Simulation summary

| Formula | Space group | System | Functional | Atomisation energy per atom [eV atom⁻¹] | measured |
|---|---|---|---|---|---|
| Os2CsO6 | Fd-3m, No. 227 | - | r²SCAN+rVV10 | 5.29 | - |
| Cd12Ge17B8O58 | P-4, No. 81 | - | r²SCAN | 4.93 | - |
| zincblende ZnS | - | on the r2SCAN structure | AFQMC | 3.21 | cohesive energy 3.17 eV per atom (sphalerite) |
| AlSc2 | P63/mmc, No. 194 | - | r²SCAN+rVV10 | 4.44 | - |
| double perovskite WCoBa2O6 | - | - | r²SCAN+rVV10 | 6.18 | - |
| MnP-type NiSi | Pnma | - | r²SCAN | 5.14 | - |
| L12 PtFe3 | Pm-3m, No. 221 | on the r2SCAN structure | RPA | 4.80 | - |
| Ni3Sn-type InSc3 | - | - | r²SCAN+rVV10 | 4.21 | - |